Relaxed structures from a DFT study of these cases:
- HfCl4 adsorbed on a full inhibitor layer of acetone (bound by acetone → C3H5O* + ½ H2; 4.7 per nm²) on bare W(110)
- the reaction [C3H5O]* + HfCl4 → Cl* + [C3H5O]HfCl3 at a full inhibitor layer of acetone (bound by acetone → C3H5O* + ½ H2; 4.7 per nm²) on bare W(110)
- the reaction HfCl4 → HfCl3* + Cl* at a full inhibitor layer of acetone (bound by acetone → C3H5O* + ½ H2; 4.7 per nm²) on bare W(110)
- HfCl4 adsorbed on a full inhibitor layer of acetone (bound by acetone → C3H5O* + ½ H2; 4.7 per nm²), less one molecule per cell, on bare W(110)
- the reaction HfCl4 → HfCl3* + Cl* at a full inhibitor layer of acetone (bound by acetone → C3H5O* + ½ H2; 4.7 per nm²), less one molecule per cell, on bare W(110)

They can include metastable forms and reference structures, such as a clean host or a free molecule. Learned potentials proposed many of the starting structures, and made any amorphous part.

A slab (C21Cl4H35HfO7W84), relaxed in r2SCAN+rVV10 with the first 42 atoms held:
152
Lattice="12.9382 0 0 -5.9863 11.47 0 0 0 27.5" pbc="T T F"
W 3.862 0.273 6
W 11.586 0.819 6
W 6.373 1.365 6
W 1.159 1.912 6
W 8.883 2.458 6
W 3.669 3.004 6
W -1.545 3.55 6
W 6.179 4.096 6
W 0.965 4.643 6
W 8.69 5.189 6
W 3.476 5.735 6
W -1.738 6.281 6
W 5.986 6.827 6
W 0.772 7.374 6
W 8.497 7.92 6
W 3.283 8.466 6
W -1.931 9.012 6
W 5.793 9.558 6
W 0.579 10.104 6
W -4.635 10.651 6
W 3.09 11.197 6
W 0 0 8.235
W 7.724 0.546 8.235
W 2.51 1.092 8.235
W 10.235 1.639 8.235
W 5.021 2.185 8.235
W -0.193 2.731 8.235
W 7.531 3.277 8.235
W 2.317 3.823 8.235
W 10.042 4.37 8.235
W 4.828 4.916 8.235
W -0.386 5.462 8.235
W 7.338 6.008 8.235
W 2.124 6.554 8.235
W -3.09 7.101 8.235
W 4.635 7.647 8.235
W -0.579 8.193 8.235
W 7.145 8.739 8.235
W 1.931 9.285 8.235
W -3.283 9.832 8.235
W 4.441 10.378 8.235
W -0.772 10.924 8.235
W 0.755 7.371 10.44
W 3.849 0.279 10.469
W 11.568 0.827 10.47
W 6.365 1.362 10.452
W 1.168 1.924 10.462
W 8.885 2.472 10.515
W 3.645 3.005 10.461
W -1.54 3.535 10.484
W 6.198 4.102 10.483
W 0.959 4.649 10.47
W 8.687 5.199 10.472
W 3.475 5.723 10.466
W -1.726 6.295 10.505
W 5.979 6.843 10.456
W 8.494 7.918 10.48
W 3.285 8.457 10.467
W -1.913 9.009 10.463
W 5.806 9.54 10.458
W 0.57 10.087 10.494
W -4.629 10.66 10.462
W 3.112 11.213 10.488
W 5.042 2.115 12.606
W -0.149 2.748 12.605
W 4.824 4.921 12.6
W -0.413 5.477 12.641
W 2.142 6.537 12.631
W -3.095 7.23 12.614
W 1.957 9.238 12.592
W -3.225 9.848 12.599
W -5.928 11.424 12.605
W 7.778 0.575 12.663
W 2.531 1.085 12.694
W 7.447 3.269 12.678
W 2.355 3.78 12.711
W 10.058 4.336 12.747
W 7.263 6.056 12.723
W 4.643 7.612 12.673
W 7.104 8.785 12.675
W 4.452 10.335 12.663
W -0.665 10.894 12.675
W 10.252 1.664 12.805
W -0.558 8.188 12.927
O 8.349 4.56 14.112
O 6.426 0.007 14.336
O 3.612 4.405 14.335
O -3.392 11.188 14.299
O 9.056 0.863 14.372
O 11.645 2.327 14.384
C 8.482 6.886 14.501
C 3.149 9.905 14.499
C 7.303 10.336 14.546
C 1.258 0.027 14.613
C 6.13 2.407 14.565
C -1.538 4.747 14.562
H -0.413 4.748 14.628
H -3.322 6.816 14.609
C 3.291 6.796 14.552
H 2.02 9.861 14.606
C 5.552 1.055 14.658
C 2.749 5.451 14.674
H 4.404 6.857 14.734
C 10.843 3.409 14.753
C 7.729 5.673 14.766
O -0.476 8.195 14.837
H 7.854 9.405 14.771
C 3.773 11.184 14.761
H 7.182 2.431 14.892
H 5.535 3.116 15.136
H 8.151 7.699 15.141
H 3.578 9.141 15.141
H 2.779 7.495 15.208
H 6.445 10.424 15.198
H -1.933 5.484 15.258
H 1.808 1.842 15.61
H 1.367 4.178 15.734
C 1.181 0.964 15.786
H -1.72 11.259 15.843
C 4.767 0.751 15.901
H 0.163 1.311 15.939
H 9.304 2.409 15.924
C 1.897 5.124 15.87
H -2.674 9.166 15.87
C 10.054 3.192 16.016
H 6.273 4.638 15.975
C 7.008 5.436 16.049
H 11.19 0.683 16.067
H 4.02 1.524 16.081
H 1.169 5.917 16.051
C -0.648 8.546 16.115
C 4.456 11.365 16.087
H 9.566 4.118 16.31
H 6.465 6.356 16.286
H 4.917 10.431 16.412
H 1.411 8.785 16.529
H -2.493 7.57 16.596
C -2.072 8.58 16.571
H 1.537 0.459 16.692
H 5.467 0.73 16.745
H 9.682 0.162 16.832
H 10.75 2.91 16.815
H 2.537 5.03 16.757
H 7.688 5.216 16.881
C 0.399 8.822 16.906
H -2.151 9.012 17.568
Cl 7.546 9.009 17.787
Cl 4.019 7.708 17.876
H 0.241 9.108 17.936
Hf 5.942 8.008 19.105
Cl 6.707 5.975 19.865
Cl 5.487 9.376 20.896

A slab (C21Cl4H35HfO7W84), relaxed in r2SCAN+rVV10 with the first 42 atoms held:
152
Lattice="12.9382 0 0 -5.9863 11.47 0 0 0 27.5" pbc="T T F"
W 3.862 0.273 6
W 11.586 0.819 6
W 6.373 1.365 6
W 1.159 1.912 6
W 8.883 2.458 6
W 3.669 3.004 6
W -1.545 3.55 6
W 6.179 4.096 6
W 0.965 4.643 6
W 8.69 5.189 6
W 3.476 5.735 6
W -1.738 6.281 6
W 5.986 6.827 6
W 0.772 7.374 6
W 8.497 7.92 6
W 3.283 8.466 6
W -1.931 9.012 6
W 5.793 9.558 6
W 0.579 10.104 6
W -4.635 10.651 6
W 3.09 11.197 6
W 0 0 8.235
W 7.724 0.546 8.235
W 2.51 1.092 8.235
W 10.235 1.639 8.235
W 5.021 2.185 8.235
W -0.193 2.731 8.235
W 7.531 3.277 8.235
W 2.317 3.823 8.235
W 10.042 4.37 8.235
W 4.828 4.916 8.235
W -0.386 5.462 8.235
W 7.338 6.008 8.235
W 2.124 6.554 8.235
W -3.09 7.101 8.235
W 4.635 7.647 8.235
W -0.579 8.193 8.235
W 7.145 8.739 8.235
W 1.931 9.285 8.235
W -3.283 9.832 8.235
W 4.441 10.378 8.235
W -0.772 10.924 8.235
W 0.755 7.371 10.44
W 3.849 0.279 10.469
W 11.568 0.828 10.469
W 6.365 1.362 10.452
W 1.168 1.925 10.461
W 8.885 2.472 10.515
W 3.645 3.006 10.461
W -1.54 3.535 10.484
W 6.198 4.102 10.483
W 0.959 4.649 10.471
W 8.687 5.199 10.473
W 3.475 5.723 10.466
W -1.726 6.296 10.505
W 5.979 6.843 10.456
W 8.494 7.918 10.48
W 3.285 8.457 10.467
W -1.913 9.009 10.464
W 5.806 9.54 10.458
W 0.57 10.086 10.494
W -4.629 10.661 10.461
W 3.111 11.213 10.488
W 5.042 2.115 12.607
W -0.149 2.748 12.606
W 4.825 4.921 12.6
W -0.414 5.477 12.642
W 2.143 6.538 12.632
W -3.096 7.23 12.616
W 1.956 9.236 12.591
W -3.225 9.849 12.599
W -5.928 11.426 12.603
W 7.778 0.577 12.663
W 2.531 1.086 12.694
W 7.446 3.267 12.679
W 2.356 3.779 12.711
W 10.057 4.337 12.748
W 7.264 6.059 12.723
W 4.643 7.612 12.673
W 7.103 8.786 12.674
W 4.45 10.336 12.662
W -0.665 10.895 12.676
W 10.252 1.663 12.805
W -0.559 8.187 12.927
O 8.344 4.559 14.112
O 6.43 0.004 14.335
O 3.612 4.406 14.334
O -3.394 11.19 14.299
O 9.056 0.867 14.373
O 11.643 2.329 14.384
C 8.481 6.884 14.506
C 3.145 9.908 14.496
C 7.302 10.336 14.543
C 1.256 0.027 14.613
C 6.127 2.403 14.568
C -1.537 4.748 14.562
H -0.412 4.749 14.626
H -3.323 6.813 14.612
C 3.295 6.797 14.553
H 2.019 9.867 14.609
C 5.552 1.049 14.657
C 2.75 5.453 14.675
H 4.408 6.856 14.735
C 10.843 3.412 14.755
C 7.727 5.673 14.769
O -0.473 8.197 14.837
H 7.853 9.404 14.765
C 3.774 11.187 14.754
H 7.177 2.431 14.901
H 5.527 3.109 15.138
H 8.149 7.697 15.144
H 3.575 9.143 15.138
H 2.785 7.497 15.211
H 6.444 10.423 15.195
H -1.93 5.487 15.259
H 1.806 1.84 15.615
H 1.37 4.181 15.738
C 1.177 0.963 15.787
H -1.714 11.246 15.84
C 4.767 0.74 15.899
H 0.159 1.311 15.938
H 9.302 2.414 15.925
H 6.226 4.668 15.944
C 1.899 5.128 15.871
H -2.674 9.165 15.865
C 10.055 3.194 16.018
C 6.993 5.433 16.044
H 11.188 0.682 16.073
H 4.016 1.509 16.08
H 1.169 5.92 16.05
C -0.647 8.547 16.116
C 4.454 11.363 16.082
H 9.57 4.121 16.314
H 6.494 6.366 16.316
H 4.92 10.426 16.391
H 1.411 8.785 16.533
H -2.492 7.572 16.597
C -2.072 8.582 16.569
H 1.529 0.455 16.693
H 5.467 0.722 16.744
H 9.68 0.146 16.832
H 10.751 2.908 16.816
H 2.538 5.038 16.759
H 7.664 5.157 16.867
C 0.398 8.824 16.908
H -2.153 9.017 17.564
Cl 7.572 9.016 17.795
Cl 4.019 7.804 17.905
H 0.238 9.11 17.937
Hf 5.676 8.873 19.097
Cl 4.998 10.976 19.736
Cl 6.159 7.631 20.97

A slab (C21Cl4H35HfO7W84), relaxed in r2SCAN+rVV10 with the first 42 atoms held:
152
Lattice="12.9382 0 0 -5.9863 11.47 0 0 0 27.5" pbc="T T F"
W 3.862 0.273 6
W 11.586 0.819 6
W 6.373 1.365 6
W 1.159 1.912 6
W 8.883 2.458 6
W 3.669 3.004 6
W -1.545 3.55 6
W 6.179 4.096 6
W 0.965 4.643 6
W 8.69 5.189 6
W 3.476 5.735 6
W -1.738 6.281 6
W 5.986 6.827 6
W 0.772 7.374 6
W 8.497 7.92 6
W 3.283 8.466 6
W -1.931 9.012 6
W 5.793 9.558 6
W 0.579 10.104 6
W -4.635 10.651 6
W 3.09 11.197 6
W 0 0 8.235
W 7.724 0.546 8.235
W 2.51 1.092 8.235
W 10.235 1.639 8.235
W 5.021 2.185 8.235
W -0.193 2.731 8.235
W 7.531 3.277 8.235
W 2.317 3.823 8.235
W 10.042 4.37 8.235
W 4.828 4.916 8.235
W -0.386 5.462 8.235
W 7.338 6.008 8.235
W 2.124 6.554 8.235
W -3.09 7.101 8.235
W 4.635 7.647 8.235
W -0.579 8.193 8.235
W 7.145 8.739 8.235
W 1.931 9.285 8.235
W -3.283 9.832 8.235
W 4.441 10.378 8.235
W -0.772 10.924 8.235
W 1.169 1.918 10.443
W 3.857 0.289 10.474
W 11.571 0.822 10.457
W 6.362 1.373 10.456
W 8.881 2.472 10.506
W 3.656 3.014 10.472
W -1.54 3.537 10.459
W 6.182 4.103 10.5
W 0.972 4.658 10.467
W 8.686 5.199 10.471
W 3.479 5.712 10.475
W -1.723 6.299 10.491
W 5.984 6.832 10.463
W 0.766 7.37 10.455
W 8.492 7.919 10.478
W 3.269 8.452 10.454
W -1.912 9.015 10.462
W 5.813 9.546 10.463
W 0.567 10.093 10.495
W -4.634 10.655 10.477
W 3.106 11.215 10.485
W -0.192 2.724 12.549
W 5.024 2.168 12.648
W -0.41 5.492 12.616
W -3.065 7.238 12.605
W 4.666 7.61 12.583
W 1.958 9.224 12.592
W -3.229 9.83 12.59
W 4.425 10.385 12.607
W -5.921 11.42 12.626
W 7.762 0.604 12.662
W 2.522 1.092 12.7
W 7.448 3.269 12.688
W 2.28 3.818 12.687
W 10.089 4.311 12.725
W 4.811 4.955 12.717
W 7.325 6.035 12.689
W 2.139 6.558 12.732
W -0.671 10.912 12.662
W 10.256 1.669 12.799
W 7.097 8.806 12.763
W -0.552 8.197 12.935
O 8.42 4.54 14.072
O 6.433 0.037 14.312
O -3.274 11.2 14.273
O 9.081 0.845 14.359
O 11.704 2.311 14.375
H 1.769 3.077 14.429
C -1.534 4.732 14.543
C 8.59 6.862 14.47
C 3.08 9.904 14.47
C 1.38 0.086 14.593
C 6.17 2.432 14.588
H -0.407 4.811 14.587
C 2.857 5.119 14.581
H -3.21 6.794 14.574
H 1.954 9.943 14.571
C 7.446 10.361 14.564
C 5.578 1.09 14.682
C 10.898 3.38 14.754
C 7.843 5.657 14.762
Cl 5.648 8.071 14.788
O -0.47 8.24 14.837
C 3.763 11.145 14.754
H 7.235 2.433 14.878
O 4.282 5.087 14.896
C 2.322 6.48 14.951
H -4.891 9.528 14.953
H 8.273 7.677 15.114
H 3.464 9.105 15.097
H 5.617 3.148 15.191
C 2.15 3.905 15.162
H -1.953 5.452 15.243
H 3.068 7.246 15.193
H 6.582 10.483 15.207
H 1.36 6.578 15.439
H 1.239 4.158 15.701
H 2.822 3.323 15.8
C 4.851 0.752 15.948
C 1.287 0.878 15.874
H 0.364 1.455 15.909
H 9.343 2.381 15.906
H -2.673 9.171 15.895
H -1.672 11.28 15.876
H 11.237 0.591 16.025
H 2.131 1.549 15.982
C 10.114 3.14 16.015
H 6.671 4.464 16.103
C 7.268 5.369 16.102
C -0.635 8.592 16.123
C 4.475 11.3 16.064
H 4.155 1.541 16.222
H 9.657 4.066 16.351
H 6.647 6.211 16.41
H 4.905 10.349 16.379
H 1.425 8.865 16.521
H -2.452 7.571 16.606
C -2.055 8.591 16.587
H 1.307 0.195 16.731
H 9.731 0.129 16.826
H 5.594 0.671 16.751
H 10.809 2.807 16.794
Hf 3.699 5.616 16.815
H 8.046 5.258 16.868
C 0.412 8.892 16.9
H -2.137 9.011 17.588
Cl 4.581 7.512 17.841
Cl 4.745 3.813 17.912
H 0.259 9.162 17.934
Cl 1.675 5.439 18.009

A slab (C21Cl4H35HfO7W84), relaxed in r2SCAN+rVV10 with the first 42 atoms held:
152
Lattice="12.9382 0 0 -5.9863 11.47 0 0 0 27.5" pbc="T T F"
W 3.862 0.273 6
W 11.586 0.819 6
W 6.373 1.365 6
W 1.159 1.912 6
W 8.883 2.458 6
W 3.669 3.004 6
W -1.545 3.55 6
W 6.179 4.096 6
W 0.965 4.643 6
W 8.69 5.189 6
W 3.476 5.735 6
W -1.738 6.281 6
W 5.986 6.827 6
W 0.772 7.374 6
W 8.497 7.92 6
W 3.283 8.466 6
W -1.931 9.012 6
W 5.793 9.558 6
W 0.579 10.104 6
W -4.635 10.651 6
W 3.09 11.197 6
W 0 0 8.235
W 7.724 0.546 8.235
W 2.51 1.092 8.235
W 10.235 1.639 8.235
W 5.021 2.185 8.235
W -0.193 2.731 8.235
W 7.531 3.277 8.235
W 2.317 3.823 8.235
W 10.042 4.37 8.235
W 4.828 4.916 8.235
W -0.386 5.462 8.235
W 7.338 6.008 8.235
W 2.124 6.554 8.235
W -3.09 7.101 8.235
W 4.635 7.647 8.235
W -0.579 8.193 8.235
W 7.145 8.739 8.235
W 1.931 9.285 8.235
W -3.283 9.832 8.235
W 4.441 10.378 8.235
W -0.772 10.924 8.235
W 0.752 7.374 10.45
W 3.853 0.275 10.473
W 11.568 0.825 10.47
W 6.366 1.362 10.453
W 1.168 1.924 10.464
W 8.884 2.47 10.511
W 3.644 3.006 10.459
W -1.539 3.535 10.481
W 6.197 4.103 10.476
W 0.957 4.65 10.471
W 8.687 5.198 10.467
W 3.469 5.725 10.465
W -1.734 6.281 10.5
W 5.979 6.846 10.453
W 8.494 7.918 10.484
W 3.283 8.46 10.469
W -1.914 9.009 10.464
W 5.808 9.54 10.462
W 0.577 10.101 10.492
W -4.626 10.659 10.468
W 3.114 11.21 10.492
W 5.043 2.118 12.595
W -0.154 2.749 12.603
W 4.833 4.922 12.591
W -0.416 5.464 12.65
W 2.147 6.537 12.637
W -3.097 7.229 12.619
W 1.953 9.237 12.615
W -3.22 9.847 12.616
W -5.931 11.423 12.612
W 7.777 0.572 12.666
W 2.533 1.084 12.696
W 7.451 3.276 12.672
W 2.354 3.788 12.714
W 10.055 4.342 12.736
W 7.262 6.048 12.719
W 4.646 7.611 12.67
W 7.108 8.789 12.687
W 4.45 10.328 12.667
W -0.659 10.886 12.69
W 10.249 1.666 12.801
W -0.549 8.187 12.764
O 8.355 4.584 14.086
O 6.421 0.042 14.338
O 3.663 4.382 14.311
O -3.384 11.208 14.304
O 9.064 0.85 14.366
O 11.634 2.324 14.376
C 6.146 2.442 14.543
C 8.45 6.914 14.481
C 3.139 9.896 14.514
C 1.266 0.053 14.616
C -1.565 4.733 14.564
H -0.439 4.754 14.642
C 3.301 6.77 14.554
H -3.357 6.882 14.639
H 2.012 9.855 14.634
C 7.317 10.355 14.566
C 5.561 1.099 14.663
C 2.788 5.411 14.666
H 4.416 6.846 14.724
C 10.841 3.398 14.772
C 7.729 5.686 14.766
H 7.888 9.448 14.824
C 3.768 11.171 14.775
H 7.202 2.456 14.863
H 5.563 3.166 15.106
H 8.085 7.718 15.112
H 2.784 7.451 15.228
H 3.565 9.129 15.155
H 6.457 10.451 15.215
H -1.971 5.469 15.254
Cl -0.492 7.894 15.285
H 1.852 1.868 15.589
H 1.43 4.104 15.71
C 1.167 1.032 15.751
H 0.162 1.438 15.823
C 1.942 5.059 15.847
H -1.714 11.33 15.849
C 4.777 0.817 15.906
H 9.293 2.4 15.933
C 10.045 3.179 16.027
H 1.195 5.829 16.02
H 11.197 0.667 16.072
H 4.038 1.598 16.081
H 6.479 4.502 16.053
C 7.057 5.42 16.068
C 4.454 11.358 16.097
H -2.392 9.406 16.173
H 9.571 4.11 16.328
H 6.365 6.242 16.269
H 4.9 10.423 16.436
H 1.426 0.555 16.702
H 2.569 4.983 16.744
H 9.682 0.17 16.837
H 5.474 0.788 16.752
H 10.739 2.897 16.827
H 7.778 5.379 16.892
C -3.108 9.459 16.991
O -3.137 7.156 17.165
H -3.427 10.436 17.317
C -3.727 8.326 17.422
H 7.159 7.908 17.681
Hf -1.32 7.8 17.881
Cl 0.323 9.522 18.013
Cl -0.425 5.637 18.083
C 7.99 8.3 18.275
H 7.726 9.297 18.621
H 8.132 7.636 19.127
Cl -2.012 8.016 20.108

A slab (C18ClH30O6W84), relaxed in r2SCAN+rVV10 with the first 42 atoms held:
139
Lattice="12.9382 0 0 -5.9863 11.47 0 0 0 27.5" pbc="T T F"
W 3.862 0.273 6
W 11.586 0.819 6
W 6.373 1.365 6
W 1.159 1.912 6
W 8.883 2.458 6
W 3.669 3.004 6
W -1.545 3.55 6
W 6.179 4.096 6
W 0.965 4.643 6
W 8.69 5.189 6
W 3.476 5.735 6
W -1.738 6.281 6
W 5.986 6.827 6
W 0.772 7.374 6
W 8.497 7.92 6
W 3.283 8.466 6
W -1.931 9.012 6
W 5.793 9.558 6
W 0.579 10.104 6
W -4.635 10.651 6
W 3.09 11.197 6
W 0 0 8.235
W 7.724 0.546 8.235
W 2.51 1.092 8.235
W 10.235 1.639 8.235
W 5.021 2.185 8.235
W -0.193 2.731 8.235
W 7.531 3.277 8.235
W 2.317 3.823 8.235
W 10.042 4.37 8.235
W 4.828 4.916 8.235
W -0.386 5.462 8.235
W 7.338 6.008 8.235
W 2.124 6.554 8.235
W -3.09 7.101 8.235
W 4.635 7.647 8.235
W -0.579 8.193 8.235
W 7.145 8.739 8.235
W 1.931 9.285 8.235
W -3.283 9.832 8.235
W 4.441 10.378 8.235
W -0.772 10.924 8.235
W -1.923 9.016 10.435
W 3.851 0.276 10.473
W 11.568 0.823 10.473
W 6.364 1.364 10.451
W 1.164 1.924 10.47
W 8.881 2.471 10.51
W 3.64 3.004 10.464
W -1.537 3.539 10.488
W 6.194 4.106 10.472
W 0.959 4.662 10.512
W 8.688 5.196 10.476
W 3.46 5.725 10.481
W -1.735 6.269 10.498
W 5.979 6.845 10.453
W 0.759 7.372 10.461
W 8.493 7.912 10.476
W 3.283 8.447 10.477
W 5.808 9.539 10.455
W 0.582 10.118 10.463
W -4.626 10.661 10.466
W 3.115 11.209 10.485
W 5.055 2.105 12.598
W -0.149 2.749 12.609
W 4.837 4.915 12.568
W -3.103 7.204 12.618
W -0.545 8.226 12.609
W 1.981 9.289 12.582
W -3.202 9.82 12.602
W -5.919 11.412 12.614
W 7.785 0.575 12.681
W 2.537 1.069 12.695
W 7.439 3.277 12.668
W 2.352 3.758 12.719
W -0.476 5.459 12.735
W 7.276 6.061 12.721
W 4.647 7.619 12.677
W 7.108 8.784 12.667
W 4.464 10.327 12.666
W -0.634 10.876 12.697
W 10.242 1.662 12.806
W 10.069 4.316 12.762
W 2.149 6.526 12.798
O 8.351 4.534 14.121
O 6.444 0.025 14.347
O 3.737 4.306 14.289
O -3.361 11.162 14.286
O 9.09 0.778 14.363
O 11.636 2.185 14.371
C 8.511 6.855 14.519
C 3.159 9.83 14.501
C 7.337 10.312 14.546
C 1.291 0.008 14.605
C 6.135 2.412 14.56
C -1.565 4.564 14.62
C 3.457 6.701 14.624
H -3.296 6.76 14.64
Cl 0.244 7.046 14.606
H 2.029 9.796 14.61
C 5.547 1.061 14.652
C 10.761 3.225 14.721
C 2.896 5.346 14.701
H 4.573 6.736 14.738
H -0.473 4.446 14.784
C 7.731 5.653 14.766
H 7.903 9.391 14.772
C 3.803 11.096 14.764
H 7.177 2.423 14.914
H 5.533 3.129 15.112
H 8.18 7.676 15.146
H 3.581 9.051 15.126
H 6.484 10.401 15.205
H -1.963 5.281 15.338
H 2.997 7.37 15.351
H 1.857 1.804 15.627
C 1.215 0.935 15.786
H 1.54 4.048 15.773
C 4.771 0.749 15.899
H 0.199 1.295 15.927
H 9.256 2.207 15.938
H 6.194 4.693 15.936
H -1.689 11.241 15.851
C 9.988 3.007 15.999
C 2.168 4.924 15.953
C 7.004 5.409 16.045
H 11.229 0.572 16.079
H 4.002 1.501 16.072
C 4.48 11.268 16.093
H 9.481 3.928 16.273
H 1.552 5.718 16.366
H 6.567 6.358 16.366
H 4.923 10.327 16.419
H 1.549 0.416 16.693
H 5.47 0.764 16.744
H 2.92 4.649 16.703
H 9.711 0.077 16.837
H 10.701 2.767 16.796
H 7.673 5.065 16.844

A molecule (C3Cl3H5HfO), relaxed in r2SCAN+rVV10:
13
C3Cl3H5HfO
C -0.772 1.681 -0.859
C -0.679 0.532 -0.198
C -1.794 -0.222 0.441
O 0.531 -0.08 -0.048
H -1.732 2.16 -0.973
H 0.102 2.152 -1.287
H -1.606 -0.339 1.511
H -1.868 -1.223 0.011
H -2.741 0.295 0.302
Hf 2.164 -0.972 0.199
Cl 2.536 -1.193 2.477
Cl 2.01 -3.065 -0.786
Cl 3.852 0.275 -0.789

A slab (C18Cl4H30HfO6W84), relaxed in r2SCAN+rVV10 with the first 42 atoms held:
143
Lattice="12.9382 0 0 -5.9863 11.47 0 0 0 27.5" pbc="T T F"
W 3.862 0.273 6
W 11.586 0.819 6
W 6.373 1.365 6
W 1.159 1.912 6
W 8.883 2.458 6
W 3.669 3.004 6
W -1.545 3.55 6
W 6.179 4.096 6
W 0.965 4.643 6
W 8.69 5.189 6
W 3.476 5.735 6
W -1.738 6.281 6
W 5.986 6.827 6
W 0.772 7.374 6
W 8.497 7.92 6
W 3.283 8.466 6
W -1.931 9.012 6
W 5.793 9.558 6
W 0.579 10.104 6
W -4.635 10.651 6
W 3.09 11.197 6
W 0 0 8.235
W 7.724 0.546 8.235
W 2.51 1.092 8.235
W 10.235 1.639 8.235
W 5.021 2.185 8.235
W -0.193 2.731 8.235
W 7.531 3.277 8.235
W 2.317 3.823 8.235
W 10.042 4.37 8.235
W 4.828 4.916 8.235
W -0.386 5.462 8.235
W 7.338 6.008 8.235
W 2.124 6.554 8.235
W -3.09 7.101 8.235
W 4.635 7.647 8.235
W -0.579 8.193 8.235
W 7.145 8.739 8.235
W 1.931 9.285 8.235
W -3.283 9.832 8.235
W 4.441 10.378 8.235
W -0.772 10.924 8.235
W 0.752 7.376 10.447
W 3.855 0.275 10.475
W 11.572 0.825 10.468
W 6.364 1.366 10.455
W 1.169 1.922 10.463
W 8.883 2.471 10.515
W 3.643 3.007 10.464
W -1.54 3.533 10.484
W 6.193 4.105 10.482
W 0.955 4.652 10.48
W 8.682 5.198 10.474
W 3.465 5.727 10.475
W -1.745 6.267 10.489
W 5.977 6.844 10.459
W 8.494 7.913 10.483
W 3.283 8.459 10.472
W -1.913 9.007 10.456
W 5.808 9.538 10.46
W 0.589 10.119 10.476
W -4.622 10.656 10.469
W 3.116 11.214 10.49
W 5.041 2.117 12.609
W -0.151 2.746 12.599
W 4.822 4.924 12.601
W -3.087 7.208 12.636
W -0.551 8.183 12.641
W 1.956 9.252 12.609
W -3.201 9.825 12.617
W -5.924 11.421 12.61
W 7.781 0.582 12.674
W 2.534 1.076 12.695
W 7.438 3.275 12.679
W 2.352 3.778 12.709
W 10.055 4.331 12.75
W -0.427 5.484 12.665
W 7.271 6.061 12.731
W 2.12 6.552 12.678
W 4.639 7.614 12.676
W 7.107 8.784 12.675
W 4.452 10.339 12.661
W -0.641 10.885 12.691
W 10.255 1.657 12.804
O 8.344 4.547 14.114
O 6.431 0.035 14.348
O 3.617 4.402 14.326
O -3.374 11.173 14.294
O 9.067 0.856 14.378
O 11.648 2.302 14.379
C 8.5 6.87 14.523
C 3.163 9.9 14.509
C 7.316 10.335 14.548
C 1.278 0.023 14.609
C 6.115 2.426 14.575
C -1.555 4.718 14.564
H -0.428 4.729 14.635
C 3.306 6.792 14.58
H 2.036 9.849 14.626
C 5.54 1.073 14.665
C 2.754 5.448 14.681
H -3.303 6.811 14.655
H 4.421 6.843 14.745
C 10.839 3.375 14.754
C 7.735 5.663 14.779
H 7.869 9.406 14.775
C 3.787 11.179 14.767
H 7.162 2.455 14.912
H 5.511 3.14 15.132
H 8.152 7.688 15.145
H 3.599 9.134 15.144
H 6.462 10.43 15.205
H -1.959 5.443 15.268
H 2.807 7.488 15.252
H 1.847 1.839 15.59
H 1.402 4.142 15.736
Cl -0.335 8.35 15.714
C 1.201 0.976 15.769
H -1.737 11.261 15.826
C 4.763 0.747 15.909
H 0.186 1.345 15.897
H 9.304 2.376 15.933
C 1.921 5.092 15.882
C 10.055 3.157 16.019
H 6.234 4.678 15.977
H 11.218 0.67 16.065
H 4.02 1.516 16.116
C 7.024 5.419 16.066
H 1.179 5.866 16.079
C 4.475 11.361 16.09
H 9.572 4.085 16.315
H 6.564 6.36 16.375
H 4.924 10.426 16.425
H 1.529 0.48 16.689
H 5.469 0.707 16.749
H 9.706 0.174 16.834
H 10.755 2.879 16.816
H 2.57 4.994 16.762
H 7.71 5.108 16.864
Cl -3.68 9.197 17.315
Hf -1.586 8.281 17.645
Cl -1.811 6.068 18.263
Cl -0.474 9.442 19.296
